[RPBE] Si replacing Ti at the Σ5 [001] tilt boundary with symmetric (210) boundary planes in NaCl-structure TiN, one solute atom per 0.80 nm² (remark: not checked against measurements; the solute relaxes over 1 Å off that site): segregation energy at the most stable site, relative to a substitutional site in bulk TiN (negative = favorable segregation) = -0.64 eV